{"formula": "CaAg5Ga", "sg": "I-4m2", "xc": "DFT-LDA", "enthalpy of formation [eV atom⁻¹]": -0.20}